Task: estimate the r²SCAN+rVV10 result for P21/c HfO2 with 12.5% of the cations replaced by Al and 6.25% by W (stress-free, one quasi-random Hf26Al4W2O64 cell).
Answer: effective CN of O 3.1 and average bond length of O 2.070 Å

Task: estimate the r²SCAN+rVV10 result for yttrium and molybdenum co-doped o-HfO2 (Pbcn), dopant contents 12.5% Y and 6.25% Mo of cation sites (stress-free, one quasi-random Hf26Y4Mo2O64 cell).
Answer: effective CN of O 2.7 and average bond length of O 2.064 Å

Task: estimate the r²SCAN+rVV10 result for the polar Pca2₁ phase of HfO2 with 6.25 cat.% Al and 6.25 cat.% Nb (clamped to the polar phase's (001) plane at -2% biaxial strain, in its own lowest orientation, one quasi-random Hf28Al2Nb2O64 cell).
Answer: effective CN of O 3.3 and average bond length of O 2.105 Å

Q: What does r²SCAN+rVV10 give for P21/c HfO2 with 6.25% of the cations replaced by Sr and 6.25% by W (stress-free, one quasi-random Hf28Sr2W2O64 cell)?
A: The effective CN of O is 3.3 and the average bond length of O is 2.116 Å.

Q: What does r²SCAN+rVV10 give for the polar Pca2₁ phase of HfO2 with 6.25 cat.% Y and 6.25 cat.% V (stress-free, one quasi-random Hf28Y2V2O64 cell)?
A: The effective CN of O is 3.2 and the average bond length of O is 2.100 Å.

Task: estimate the r²SCAN+rVV10 result for polar orthorhombic (Pca21) Hf0.5Zr0.5O2 with Sc on 12.5% of the cation sites and compensating vacancies on 3.12% of the O sites (clamped to the polar phase's (111) plane at +2% biaxial strain, in its own lowest orientation, one quasi-random Hf14Zr14Sc4O62 cell) (remark: the best-oriented polar phase is strongly distorted).
Answer: effective CN of O 3.3 and average bond length of O 2.140 Å

Task: estimate the r²SCAN+rVV10 result for tetragonal (P42/nmc) HfO2 co-doped with La on 3.12% and Y on 3.12% of the cation sites, with compensating vacancies on 1.56% of the O sites (stress-free, one quasi-random Hf30LaYO63 cell) (remark: the tetragonal cell is distorted, and is tetragonal only on average).
Answer: effective CN of O 3.4 and average bond length of O 2.141 Å

Q: What does r²SCAN+rVV10 give for layered hexagonal (held flat) ZnO with Li on 4.17% of the cation sites and Al on 4.17% of the cation sites (stress-free, one quasi-random Zn44Li2Al2O48 cell)?
A: The effective CN of O is 4.4 and the average bond length of O is 2.010 Å.

Task: estimate the r²SCAN+rVV10 result for lanthanum and vanadium co-doped o-HfO2 (Pbcn), dopant contents 3.12% La and 3.12% V of cation sites (stress-free, one quasi-random Hf30LaVO64 cell).
Answer: effective CN of O 2.8 and average bond length of O 2.068 Å

Q: What does r²SCAN+rVV10 give for antipolar orthorhombic (Pbca) Hf0.25Zr0.75O2 with Y on 6.25% of the cation sites and compensating vacancies on 1.56% of the O sites (stress-free, one quasi-random Zr23Hf7Y2O63 cell)?
A: The effective CN of O is 3.4 and the average bond length of O is 2.146 Å.

Task: estimate the r²SCAN+rVV10 result for aluminum and vanadium co-doped o-HfO2 (Pbcn), dopant contents 6.25% Al and 6.25% V of cation sites (stress-free, one quasi-random Hf28Al2V2O64 cell).
Answer: effective CN of O 2.8 and average bond length of O 2.037 Å

Task: estimate the r²SCAN+rVV10 result for non-polar orthorhombic (Pbcn) HfO2 with La on 6.25% of the cation sites and V on 6.25% of the cation sites (stress-free, one quasi-random Hf28La2V2O64 cell).
Answer: effective CN of O 2.7 and average bond length of O 2.054 Å

Q: What does r²SCAN+rVV10 give for tetragonal (P42/nmc) HfO2 with Al on 6.25% of the cation sites, Gd on 6.25% of the cation sites and compensating vacancies on 3.12% of the O sites (stress-free, one quasi-random Hf28Al2Gd2O62 cell) (remark: the tetragonal cell is distorted, and is tetragonal only on average)?
A: The effective CN of O is 3.3 and the average bond length of O is 2.113 Å.

Q: What does r²SCAN+rVV10 give for tetragonal P42/nmc ZrO2 co-doped with La on 6.25% of cation sites and Cl on 3.12% of anion sites (stress-free, one quasi-random Zr30La2O62Cl2 cell) (remark: the tetragonal cell is distorted, and is tetragonal only on average)?
A: The effective CN of O is 3.3 and the average bond length of O is 2.158 Å.

Q: What does r²SCAN+rVV10 give for zinc blende Zn0.67Mg0.33O with Sc on 12.5% of the cation sites and compensating vacancies on 6.25% of the cation sites (stress-free, one quasi-random Zn23Mg16Sc6O48 cell)?
A: The effective CN of O is 3.7 and the average bond length of O is 1.970 Å.